At the r²SCAN+rVV10 shifted to the HSE06 gap level, C10H18N8NiO2 (space group P-1) shows a direct-transition absorption onset at α = 1 × 10⁴ cm⁻¹ of 3.09 eV, a computed absorption threshold measured from the band-gap energy of 0.14 eV, a direct-transition absorption onset at α = 10 × 10⁴ cm⁻¹ of 3.09 eV, a direct contribution to the absorption coefficient at 589 nm of 0.00 per μm and an ideal solar conversion efficiency of a 0.5 micron thick PV cell without phonon-assisted absorption of 2.5 %.
According to r²SCAN+rVV10 shifted to the HSE06 gap, C₁₄H₁₀N₂ (space group P2₁/c, no. 14) has a direct-transition absorption onset at α = 1 × 10⁴ cm⁻¹ of 3.35 eV, a computed absorption threshold measured from the band-gap energy of 0.03 eV, a direct-transition absorption onset at α = 10 × 10⁴ cm⁻¹ of 3.37 eV, a direct contribution to the absorption coefficient at 589 nm of 0.00 per μm and an ideal solar conversion efficiency of a 0.5 micron thick PV cell without phonon-assisted absorption of 2.0 %.
At the r²SCAN shifted to the HSE06 gap level, La₃AgSiS₇ (space group P6₃, no. 173) shows a direct-transition absorption onset at α = 1 × 10⁴ cm⁻¹ of 3.28 eV, a computed absorption threshold measured from the band-gap energy of 0.48 eV, a direct-transition absorption onset at α = 10 × 10⁴ cm⁻¹ of 3.70 eV, a direct contribution to the absorption coefficient at 589 nm of 0.00 per μm and an ideal solar conversion efficiency of a 0.5 micron thick PV cell without phonon-assisted absorption of 2.9 %.
According to r²SCAN shifted to the HSE06 gap, NaGd(SeO₄)₂ (space group P1̄, no. 2) has a direct-transition absorption onset at α = 1 × 10⁴ cm⁻¹ of 5.99 eV, a computed absorption threshold measured from the band-gap energy of 0.25 eV, a direct-transition absorption onset at α = 10 × 10⁴ cm⁻¹ of 6.79 eV, a direct contribution to the absorption coefficient at 589 nm of 0.00 per μm and an ideal solar conversion efficiency of a 0.5 micron thick PV cell without phonon-assisted absorption of 0.0 %.
At the r²SCAN+rVV10 shifted to the HSE06 gap level, C₂₈H₂₈Cl₂Sn₂ (space group P1̄, no. 2) shows a direct-transition absorption onset at α = 1 × 10⁴ cm⁻¹ of 4.98 eV, a computed absorption threshold measured from the band-gap energy of 0.11 eV, a direct-transition absorption onset at α = 10 × 10⁴ cm⁻¹ of 5.31 eV, a direct contribution to the absorption coefficient at 589 nm of 0.00 per μm and an ideal solar conversion efficiency of a 0.5 micron thick PV cell without phonon-assisted absorption of 0.0 %.
According to r²SCAN+U+rVV10 shifted to the HSE06 gap, RbFeBr3 (space group P-1) has a direct-transition absorption onset at α = 1 × 10⁴ cm⁻¹ of 3.91 eV, a computed absorption threshold measured from the band-gap energy of 0.01 eV, a direct-transition absorption onset at α = 10 × 10⁴ cm⁻¹ of 4.80 eV, a direct contribution to the absorption coefficient at 589 nm of 0.00 per μm and an ideal solar conversion efficiency of a 0.5 micron thick PV cell without phonon-assisted absorption of 0.1 %.
At the r²SCAN shifted to the HSE06 gap level, Hg3SnS2F6 (space group P-3m1) shows a direct-transition absorption onset at α = 1 × 10⁴ cm⁻¹ of 5.06 eV, a computed absorption threshold measured from the band-gap energy of 0.53 eV, a direct-transition absorption onset at α = 10 × 10⁴ cm⁻¹ of 5.31 eV, a direct contribution to the absorption coefficient at 589 nm of 0.00 per μm and an ideal solar conversion efficiency of a 0.5 micron thick PV cell without phonon-assisted absorption of 0.0 %.
At the r²SCAN shifted to the HSE06 gap level, KNaLiPS₄ (space group I4̄, no. 82) shows a direct-transition absorption onset at α = 1 × 10⁴ cm⁻¹ of 4.28 eV, a computed absorption threshold measured from the band-gap energy of 0.48 eV, a direct-transition absorption onset at α = 10 × 10⁴ cm⁻¹ of 5.40 eV, a direct contribution to the absorption coefficient at 589 nm of 0.00 per μm and an ideal solar conversion efficiency of a 0.5 micron thick PV cell without phonon-assisted absorption of 0.0 %.
According to r²SCAN+rVV10 shifted to the HSE06 gap, CmH₂Cl (space group P3̄m1, no. 164) has a direct-transition absorption onset at α = 1 × 10⁴ cm⁻¹ of 3.09 eV, a computed absorption threshold measured from the band-gap energy of 0.46 eV, a direct-transition absorption onset at α = 10 × 10⁴ cm⁻¹ of 3.85 eV, a direct contribution to the absorption coefficient at 589 nm of 0.00 per μm and an ideal solar conversion efficiency of a 0.5 micron thick PV cell without phonon-assisted absorption of 3.1 %.
According to r²SCAN+U shifted to the HSE06 gap, heterosite FePO₄ has a direct-transition absorption onset at α = 1 × 10⁴ cm⁻¹ of 3.94 eV, a computed absorption threshold measured from the band-gap energy of 0.09 eV, a direct-transition absorption onset at α = 10 × 10⁴ cm⁻¹ of 4.01 eV, a direct contribution to the absorption coefficient at 589 nm of 0.00 per μm and an ideal solar conversion efficiency of a 0.5 micron thick PV cell without phonon-assisted absorption of 0.1 %.
According to r²SCAN+rVV10 shifted to the HSE06 gap, Rb₃NaMg₂Br₈ (space group P3̄m1, no. 164) has a direct-transition absorption onset at α = 1 × 10⁴ cm⁻¹ of 5.40 eV, a computed absorption threshold measured from the band-gap energy of 0.09 eV, a direct-transition absorption onset at α = 10 × 10⁴ cm⁻¹ of 6.36 eV, a direct contribution to the absorption coefficient at 589 nm of 0.00 per μm and an ideal solar conversion efficiency of a 0.5 micron thick PV cell without phonon-assisted absorption of 0.0 %.
At the r²SCAN shifted to the HSE06 gap level, Ca₄Ti₃O₁₀ (space group I4/mmm, no. 139) shows a direct-transition absorption onset at α = 1 × 10⁴ cm⁻¹ of 4.18 eV, a computed absorption threshold measured from the band-gap energy of 0.79 eV, a direct-transition absorption onset at α = 10 × 10⁴ cm⁻¹ of 4.45 eV, a direct contribution to the absorption coefficient at 589 nm of 0.00 per μm and an ideal solar conversion efficiency of a 0.5 micron thick PV cell without phonon-assisted absorption of 0.0 %.
According to r²SCAN shifted to the HSE06 gap, K₂B₁₂F₁₂ (space group C2/c, no. 15) has a direct-transition absorption onset at α = 1 × 10⁴ cm⁻¹ of 6.82 eV, a computed absorption threshold measured from the band-gap energy of 2.86 eV, a direct-transition absorption onset at α = 10 × 10⁴ cm⁻¹ of 7.96 eV, a direct contribution to the absorption coefficient at 589 nm of 0.00 per μm and an ideal solar conversion efficiency of a 0.5 micron thick PV cell without phonon-assisted absorption of 0.0 %.
According to r²SCAN shifted to the HSE06 gap, wurtsalt ZnZrN2 (space group P3m1) has a direct-transition absorption onset at α = 1 × 10⁴ cm⁻¹ of 3.94 eV, a computed absorption threshold measured from the band-gap energy of 0.73 eV, a direct-transition absorption onset at α = 10 × 10⁴ cm⁻¹ of 4.03 eV, a direct contribution to the absorption coefficient at 589 nm of 0.00 per μm and an ideal solar conversion efficiency of a 0.5 micron thick PV cell without phonon-assisted absorption of 0.0 %.
According to r²SCAN shifted to the HSE06 gap, CaO (space group P6₃/mmc, no. 194) has a direct-transition absorption onset at α = 1 × 10⁴ cm⁻¹ of 5.48 eV, a computed absorption threshold measured from the band-gap energy of 0.38 eV, a direct-transition absorption onset at α = 10 × 10⁴ cm⁻¹ of 5.79 eV, a direct contribution to the absorption coefficient at 589 nm of 0.00 per μm and an ideal solar conversion efficiency of a 0.5 micron thick PV cell without phonon-assisted absorption of 0.0 %.
According to r²SCAN shifted to the HSE06 gap, ZrPN3 (space group C2/c) has a direct-transition absorption onset at α = 1 × 10⁴ cm⁻¹ of 3.67 eV, a computed absorption threshold measured from the band-gap energy of 0.50 eV, a direct-transition absorption onset at α = 10 × 10⁴ cm⁻¹ of 3.96 eV, a direct contribution to the absorption coefficient at 589 nm of 0.00 per μm and an ideal solar conversion efficiency of a 0.5 micron thick PV cell without phonon-assisted absorption of 0.6 %.
At the r²SCAN+rVV10 shifted to the HSE06 gap level, CdBr (space group C2/m, no. 12) shows a direct-transition absorption onset at α = 1 × 10⁴ cm⁻¹ of 3.05 eV, a computed absorption threshold measured from the band-gap energy of 0.13 eV, a direct-transition absorption onset at α = 10 × 10⁴ cm⁻¹ of 3.32 eV, a direct contribution to the absorption coefficient at 589 nm of 0.00 per μm and an ideal solar conversion efficiency of a 0.5 micron thick PV cell without phonon-assisted absorption of 3.8 %.
At the r²SCAN shifted to the HSE06 gap level, GaCmO₃ (space group Pnma, no. 62) shows a direct-transition absorption onset at α = 1 × 10⁴ cm⁻¹ of 5.34 eV, a computed absorption threshold measured from the band-gap energy of 0.46 eV, a direct-transition absorption onset at α = 10 × 10⁴ cm⁻¹ of 5.72 eV, a direct contribution to the absorption coefficient at 589 nm of 0.00 per μm and an ideal solar conversion efficiency of a 0.5 micron thick PV cell without phonon-assisted absorption of 0.0 %.
According to r²SCAN+U+rVV10 shifted to the HSE06 gap, Cs3W2Cl9 (space group P63/mmc) has a direct-transition absorption onset at α = 1 × 10⁴ cm⁻¹ of 3.26 eV, a computed absorption threshold measured from the band-gap energy of 0.08 eV, a direct-transition absorption onset at α = 10 × 10⁴ cm⁻¹ of 3.47 eV, a direct contribution to the absorption coefficient at 589 nm of 0.00 per μm and an ideal solar conversion efficiency of a 0.5 micron thick PV cell without phonon-assisted absorption of 2.4 %.
At the r²SCAN shifted to the HSE06 gap with spin–orbit coupling level, Tl₂UO₂Cl₄ (space group C2/m, no. 12) shows a direct-transition absorption onset at α = 1 × 10⁴ cm⁻¹ of 3.42 eV, a computed absorption threshold measured from the band-gap energy of 0.18 eV, a direct-transition absorption onset at α = 10 × 10⁴ cm⁻¹ of 4.25 eV, a direct contribution to the absorption coefficient at 589 nm of 0.00 per μm and an ideal solar conversion efficiency of a 0.5 micron thick PV cell without phonon-assisted absorption of 1.6 %.
According to r²SCAN shifted to the HSE06 gap, BiScIn₂O₆ (space group R3, no. 146) has a direct-transition absorption onset at α = 1 × 10⁴ cm⁻¹ of 3.96 eV, a computed absorption threshold measured from the band-gap energy of 0.15 eV, a direct-transition absorption onset at α = 10 × 10⁴ cm⁻¹ of 4.10 eV, a direct contribution to the absorption coefficient at 589 nm of 0.00 per μm and an ideal solar conversion efficiency of a 0.5 micron thick PV cell without phonon-assisted absorption of 0.0 %.
According to r²SCAN+rVV10 shifted to the HSE06 gap, C₁₄H₁₆CuN₆S₂ (space group Cmc2₁, no. 36) has a direct-transition absorption onset at α = 1 × 10⁴ cm⁻¹ of 3.27 eV, a computed absorption threshold measured from the band-gap energy of 0.11 eV, a direct-transition absorption onset at α = 10 × 10⁴ cm⁻¹ of 3.50 eV, a direct contribution to the absorption coefficient at 589 nm of 0.00 per μm and an ideal solar conversion efficiency of a 0.5 micron thick PV cell without phonon-assisted absorption of 2.3 %.
At the r²SCAN+rVV10 shifted to the HSE06 gap level, C₉H₈N₄ (space group P2₁, no. 4) shows a direct-transition absorption onset at α = 1 × 10⁴ cm⁻¹ of 2.99 eV, a computed absorption threshold measured from the band-gap energy of 0.14 eV, a direct-transition absorption onset at α = 10 × 10⁴ cm⁻¹ of 2.99 eV, a direct contribution to the absorption coefficient at 589 nm of 0.00 per μm and an ideal solar conversion efficiency of a 0.5 micron thick PV cell without phonon-assisted absorption of 4.4 %.
At the r²SCAN+rVV10 shifted to the HSE06 gap level, CsTaH₂Cl₈ (space group P1̄, no. 2) shows a direct-transition absorption onset at α = 1 × 10⁴ cm⁻¹ of 4.15 eV, a computed absorption threshold measured from the band-gap energy of 0.18 eV, a direct-transition absorption onset at α = 10 × 10⁴ cm⁻¹ of 4.30 eV, a direct contribution to the absorption coefficient at 589 nm of 0.00 per μm and an ideal solar conversion efficiency of a 0.5 micron thick PV cell without phonon-assisted absorption of 0.0 %.